Task: estimate the HSE result for an O-vacancy defect with NH added, near the a-SiO2/a-InGaZnO4 heterointerface (6.4 Å into the amorphous InGaZnO4 from interface 1) (remark: one site in one model; this method missed its lab check).
Answer: isotropic N-14 hyperfine coupling of the atom with the most spin (charge state +1) 33.8 MHz